Computed values

gaseous Hf(NiPr2)(OMe)3, name: (diisopropylamido)trimethoxohafnium by r2SCAN-D4//ωB97X-D3(BJ) (remark: not checked against measurements) -> vertical ionization potential 7.07 eV, first adiabatic ionization energy 6.63 eV
bixbyite Y$_{2}$O$_{3}$, (Zr$_\text{Y}$–Al$_\text{Y}$) defect complex, charge 0, spin 1/2, on the Y site with 6 O at a mean 2.28 Å and the Y site with 6 O at a mean 2.28 Å, about C1 symmetry, nucleus: Y with 6 O at 2.24 to 2.39 Å, 3.84 Å from the atom with the most spin by PBEsol on HSE06 geometries -> spin-up minus spin-down electron count in the atom's Voronoi cell 0.104 electrons
amorphous indium-gallium oxide (1:5 In:Ga), Ga atom (with a share of the trapped electrons; neighbours O at 1.84, 1.90 and 1.91 Å; nearest metal Ga at 2.47 Å; 1.73 Å from the defect) at an O vacancy (charge 0; the missing O was bonded to 3 Ga; nearest metals Ga at 1.4 Å, Ga at 1.7 Å, Ga at 2.1 Å, Ga at 3.1 Å and Ga at 3.6 Å) by r²SCAN (remark: such values missed their lab check; a learned potential made the glass; the sign means little, as η is near 1) -> C_Q(⁷¹Ga) 20.9 MHz, quadrupolar asymmetry parameter η$_{Q}$ 0.93
α-cristobalite SiO$_{2}$(101) surface with 4.9 single silanol groups/nm², reaction O-InEt2* + NH3 → O-InEt(NH2)* + C2H6 (co-reactant's ligand exchange; following O-H* + InEt3 → O-InEt2* + C2H6; the grafted In is bonded to one O and one OH of the surface), calculated in a cell of 1.63 square nanometers by r2SCAN+rVV10 -> highest occupied level of the slab relative to the vacuum level after the reaction and removal of any gaseous product -6.27 eV, vacuum-referenced LUMO level of the slab after the step and desorption of any gaseous product -1.35 eV, post-step minus pre-step surface dipole moment per cell (outward positive, any released gas excluded) 0.25 e Å
O vacancy with 2 N in place of 2 O beside it near the interface of Al2O3 on Al0.25Ga0.75N(0001), Ga-face (0001) Al$_{0.25}$Ga$_{0.75}$N/a-Al$_{2}$O$_{3}$ interface 1, 0.8 Å into the Al$_{2}$O$_{3}$ by HSE (remark: one site in one model; this method missed its lab check) -> defect transition level (+1/0) above E$_{V}$ of Al$_{0.25}$Ga$_{0.75}$N 1.43 eV, defect transition level (0/-2) above E$_{V}$ of Al$_{0.25}$Ga$_{0.75}$N 3.53 eV
corundum (Al$_{2}$O$_{3}$), (Mg$_\text{Al}$–Ge$_\text{Al}$) defect complex, most stable geometry for each charge state by DD-r2SCAN (remark: not checked against measurements) -> trace of the relaxation volume tensor for q = +1, E$_{F}$ at the VBM 6.5 Å3, relaxation volume in charge state +1 with the Fermi level at the conduction band minimum 14.5 Å3
bilayer of PtSSe (S-Pt-Se from the bottom) on PtSSe (Se-Pt-S from the bottom) in AcB CaB stacking, sites labeled bottom to top, uppercase for anions and lowercase for cations by HSE06-D3(BJ) on r2SCAN+rVV10 geometries (remark: not checked against measurements) -> change in electrostatic potential from the bottom vacuum to the top vacuum -96.1 mV
CHC(C)N(ads) → CHCC(ads) + N(ads) on CoSi$_{2}$(110) with mixed Co/Si termination by r2SCAN+rVV10//rev-vdW-DF2 (remark: not checked against measurements) -> reaction energy for separately adsorbed reactants and products 0.73 eV
Sb-for-Bi substitution in a freestanding monolayer of BiOCl by r2SCAN+rVV10+SOC (remark: one charge is never the lowest in HSE06 (negative U); such values missed their lab check) -> transition level ε(1+/2+) measured from the VBM 0.90 eV, transition level ε(1+/2+) measured down from the CBM 1.95 eV, (+2/+1) transition level referenced to vacuum -6.84 eV, transition level ε(0/1+) measured from the VBM 0.40 eV, donor ionization energy (0/1+) 2.45 eV, (+1/0) transition level referenced to vacuum -7.34 eV
WSi2 (I4/mmm), F migration by the interstitial mechanism, at the highest saddle for diffusion in three dimensions, F next to 2 Si and 2 W by r²SCAN -> lower vibrational energy ħω of F perpendicular to the migration path (host atoms fixed) 56 meV, vibrational quantum of F for the higher of two modes orthogonal to the reaction coordinate (rigid host) 64 meV
gas-phase dissociation ScCl2(NMe2) → ScCl2 + NMe2 by CCSD(T)//ωB97X-D3(BJ) (remark: not checked against measurements) -> BDE(0 K) 4.32 eV
aqueous conversion of [TiO(C4H6O5)(H2O)4]²⁺ (distorted octahedral, singlet, ligand bound by 1 carboxyl O, protonated at alcohol O and carboxyl O ×2) to [Ti(C4H5O5)(OH)(H2O)4]²⁺ (octahedral, singlet, ligand bound by 1 alcohol O, protonated at carboxyl O ×2), balanced by liquid water; ligand, in any protonation state: L-malate by LC-ωPBE-D3(BJ)/SMD//B3LYP-D4 with no outer waters (remark: not checked against measurements) -> standard Gibbs free energy change at 25 °C -8.5 kJ mol⁻¹
initially clean GaAs(110) with 4.4 adsorbed HBr molecules per nm², simulation cell with a 1.35 nm² cross-section parallel to the surface by r2SCAN+rVV10 -> Q$_{Bader}$ (mean) of added H bound to 1 As -0.14 e, average H–As bond length of added H bonded to 1 As 1.503 Å
amorphous In-Ga-Zn-O (In:Ga:Zn = 5:1:3), O atom (bonded to 1 In, 1 Ga and 2 Zn; 3.26 Å from the defect) at interstitial H (charge +1; as a hydroxyl; nearest metals Ga at 2.3 Å, In at 2.5 Å, Ga at 2.8 Å, In at 2.9 Å and Zn at 3.0 Å) by LAK on r2SCAN geometries (remark: such values missed their lab check; a learned potential made the glass; includes a lasting rearrangement of the glass) -> oxygen-17 quadrupolar coupling C_Q -2.45 MHz
zinc at the coincidence-lattice interface between the (111) face of Cu and the (0001) face of Ti, one impurity atom per 0.66 nm², near-coincidence match of 4:3 surface cells, in-plane rotation 30°, misfit accommodated by straining the titanium -0.6% and -0.6% by r²SCAN (remark: this method missed its lab check; an idealized interface, with no sites tried inside the Ti; the conductor would break within itself first) -> ΔW$_{sep}$ per solute atom (Rice-Wang), solute on the Cu fracture surface, negative for embrittlement -0.24 eV, change in work of separation per unit area (solute on the Cu fracture surface) -0.06 J/m²
cyclo[CH(SiI$_{2}$)CHCHCHCH]_ads → cyclo[CH(SiI)CHCHCHCH]_ads + I_ads at the Si/Ti-terminated Ti$_{5}$Si$_{3}$(0001) surface by harmonic transition-state theory on RPBE//rev-vdW-DF2 (remark: the surface itself rearranges; the program warned about an electronic state) -> log10 of the forward rate constant in s⁻¹ at 200 °C 6.9, log10 of the forward rate constant in s⁻¹ at 300 °C 7.9, log10 of the forward rate constant in s⁻¹ at 400 °C 8.7
monoclinic YAl$_{3}$N$_{4}$ (Cm, no. 8), Pt$_\text{Al}$ center, ordered alloy, Wyckoff position 2a, coordinated by 4 N at an average distance of 1.95 Å by HSE -> upper limit of the stable charge-state range 3 e, lowest stable charge state -3 e
interstitial Ga in amorphous Ta$_{75}$Si$_{25}$, largest interstitial voids as initial sites, relaxed, arithmetic mean over sites by r²SCAN (remark: not checked against measurements; a learned potential made the glass) -> E$_{sol}$ (ref. bulk Ga) 0.89 eV
wet-etch step in which H$_{3}$PO$_{4}$ in water breaks the Ti-O bond of the TiO$_{2}$ cluster model Ti(OH)$_{3}$-OTi(OH)$_{3}$, plus 4 explicit H2O, etchant conc. 1 M, route beginning with attachment of the incoming group to the metal by B3LYP-D4/C-PCM (remark: this method missed its lab check; a lower path may exist; the metal has fewer neighbors than in many solids, so may react far more easily than its film; the metal may hold too few waters; ωB97M-V's barriers on metals are below measured ones; forms with a further bridge, which can be much lower, were left out) -> free energy rise between the two structures that determine the ωB97M-V barrier (25 °C) 42.1 kJ mol⁻¹
amorphous indium-zinc oxide (2:1 In:Zn), O atom (bonded to 2 In and 2 Zn; 3.97 Å from the defect) at interstitial H (charge +1; as a hydroxyl; nearest metals Zn at 2.5 Å, In at 2.6 Å, In at 2.6 Å, Zn at 2.7 Å and In at 2.8 Å) by HSE06 on r2SCAN geometries (remark: such values missed their lab check; a learned potential made the glass) -> oxygen-17 quadrupolar coupling C_Q -2.46 MHz
amorphous In-Ga-Zn-O (In:Ga:Zn = 3:2:1), O atom (bonded to 2 In and 2 Ga; 2.51 Å from the defect) at an O vacancy holding one H (charge -1; as H on metal; the missing O was bonded to 2 In and 2 Ga; nearest metals Ga at 1.7 Å, Ga at 1.9 Å, In at 2.9 Å, In at 3.4 Å and In at 3.4 Å) by r²SCAN (remark: such values missed their lab check; a learned potential made the glass; it may ionize in a larger cell; metals trap two of the electrons, and in HSE06 such forms are almost never as stable as charge +1; includes a lasting rearrangement of the glass) -> oxygen-17 quadrupolar coupling C_Q 3.32 MHz, quadrupolar asymmetry parameter η$_{Q}$ 0.48
amorphous In-Ga-Zn-O (In:Ga:Zn = 1:2:1), Ga atom (bonded to 5 O; 2.38 Å from the defect) at interstitial H (charge +1; as a hydroxyl; nearest metals Ga at 2.4 Å, Zn at 2.6 Å, Ga at 2.7 Å, Ga at 3.3 Å and In at 3.4 Å) by HSE06 on r2SCAN geometries (remark: such values missed their lab check; a learned potential made the glass) -> C_Q(⁷¹Ga) -12.2 MHz
amorphous phase of InGaZnO$_{4}$ (3 K/ps quench), O atom (bonded to 1 In, 1 Ga and 1 Zn; 3.43 Å from the defect) at an O vacancy holding one H (charge -1; as H on metal; the missing O was bonded to 2 Ga and 2 Zn; nearest metals Ga at 1.6 Å, Zn at 1.7 Å, Zn at 2.0 Å, Ga at 2.5 Å and Zn at 3.4 Å) by HSE06 on r2SCAN geometries (remark: such values missed their lab check; a learned potential made the glass; it may ionize in a larger cell; metals trap two of the electrons, and in HSE06 such forms are almost never as stable as charge +1) -> oxygen-17 quadrupolar coupling C_Q 5.74 MHz
amorphous In-Ga-Zn-O (In:Ga:Zn = 4:1:1), Ga atom (bonded to 4 O; 3.19 Å from the defect) at interstitial H (charge -1; as H on metal; nearest metals In at 1.8 Å, Zn at 2.0 Å, In at 2.6 Å, Ga at 3.0 Å and Ga at 3.2 Å) by HSE06 on r2SCAN geometries (remark: such values missed their lab check; a learned potential made the glass; usually not the lowest form at this charge) -> C_Q(⁷¹Ga) 11.7 MHz
SiH(SiH$_{3}$)(OH)-SiH$_{3}$ + HF + H$_{3}$O⁺ (aqueous Si–Si cleavage, Si cluster model), 3 additional explicit water molecules, 1 M preassociated etchant, alternative associative pathway, not the lowest path found by ωB97M-V/SMD//B3LYP-D4 (remark: this method missed its lab check) -> Gibbs free energy barrier at 25 °C (largest rise from the reactants or any preceding minimum) 111.7 kJ mol⁻¹
TiB2 (P6/mmm), Hf on Ti's site by RPBE on r2SCAN geometries (remark: not checked against measurements; may not be converged with the cell's size) -> heat of solution of hafnium (references: bulk Hf and bulk Ti) 0.50 eV
amorphous In-Ga-Zn oxide (In:Ga:Zn = 2:1:2), In atom (bonded to 6 O; 3.89 Å from the defect) at an O vacancy (charge 0; the missing O was bonded to 1 In and 3 Zn; nearest metals Zn at 1.5 Å, In at 1.9 Å, Zn at 2.3 Å, Zn at 2.5 Å and Zn at 3.7 Å) by r²SCAN (remark: not checked against measurements; a learned potential made the glass; with the core hole its sign may differ) -> initial-state In 1s core-level binding energy shift relative to the In average in the defect-free film -0.74 eV, In 1s binding energy shift in the initial-state approximation, relative to the same atom without the defect -0.20 eV
La+W co-substituted ZrO$_{2}$ with the tetragonal P42/nmc structure (cation-site fractions: 12.5% La, 6.25% W), unstressed, disorder represented by a single Zr$_{26}$La$_{4}$W$_{2}$O$_{64}$ quasirandom cell by r2SCAN+rVV10 (remark: the tetragonal cell is distorted, and is tetragonal only on average) -> O effective coordination number 3.0, average bond distance of O to its bonded neighbors 2.132 Å
a-HfO$_{2}$ with OH coverage of 6.7 nm⁻², Hf atom (in Cl2Hf; bonded to 2 Cl, and to 4 O of the surface) of the adsorbed product of the step O-H* + O-HfCl3* → (O)2HfCl2* + HCl (earlier: HfCl4 binds at O-H and loses Cl as HCl), θ = 0.84 nm⁻² by r2SCAN ΔSCF on r2SCAN+rVV10 geometries (remark: its lab check passed, but had no case like this; one small patch, and a learned potential made the glass; its calibration, in a metal, may not carry over; the product may have lower forms; less sure for a transition metal in a compound) -> Hf 4f7/2 BE (vs. E$_{vac}$ of the adsorbate-free surface, one-point calibration to experiment) 21.02 eV
tetragonal TiAl$_{3}$ (I4/mmm, no. 139), Br$_\text{i}$ migration, at the energy minimum Br displaces one Al atom and sits on its lattice site by PBEsol on rescaled r2SCAN geometries (remark: not checked against measurements) -> migration barrier for 3D diffusion without ZPE correction 1.22 eV, 3D diffusion barrier with r2SCAN zero-point correction 1.22 eV
amorphous indium-zinc oxide (1:2 In:Zn), O atom (bonded to 5 Zn; 3.06 Å from the defect) at interstitial H (charge -1; as H on metal; nearest metals Zn at 1.7 Å, Zn at 1.7 Å, Zn at 2.6 Å, Zn at 2.7 Å and Zn at 2.9 Å) by HSE06 on r2SCAN geometries (remark: such values missed their lab check; a learned potential made the glass; usually not the lowest form at this charge; includes a lasting rearrangement of the glass) -> oxygen-17 quadrupolar coupling C_Q 2.03 MHz
the reaction NiCp(NO)* → Ni(cyclo[CCHCHCHCH])(NO)* + H* on Al/Ni-terminated NiAl(110) precovered with 10.7 H per nm², 0.94 nm² cell by optB88-vdW//rev-vdW-DF2 (remark: the same calculation in rev-vdW-DF2 missed its lab check on clean surfaces' barriers; the barrier may be too high, as the path starts above the reactants' lowest state; the layer rearranges into a higher form than its reference, and a lower one may exist) -> energy of the activated complex relative to the reactant in the gas phase 0.25 eV, ΔE$_{a}$,app (covered − clean), with gas-phase reference states 0.82 eV